Simulation summary

According to r²SCAN, non-crystalline Mo36Si18N46 (equal spin-up and spin-down densities imposed) (remark: not checked against measurements; a learned potential made the glass; rough, from one cell) has a bulk modulus of 210 GPa.